Simulation summary

| formula | case | functional | remark | ²⁷Al isotropic hyperfine coupling constant [MHz] | ²⁷Al anisotropic hyperfine constant b (A∥ = a + 2b) [MHz] |
|---|---|---|---|---|---|
| AlN (aluminium nitride) | Ca_Al–Be_Al pair, charge -1, spin 1/2, about C1 symmetry, nucleus: Al with 4 N at 1.88 to 1.90 Å, 4.35 Å from the atom with the most spin | PBEsol on HSE06 geometries | the isotropic part lacks core polarization | 7.60 | 3.66 |
| alpha-aluminum(III) oxide | H_i–Ga_Al pair, charge 0, spin 1/2, about C3 symmetry, nucleus: Al with 6 O at 1.85 to 1.99 Å, 2.79 Å from the atom with the most spin, mean of 6 alike | DFT-HSE06 | this charge is never the stable one; the isotropic part lacks core polarization | -2.89 | 0.65 |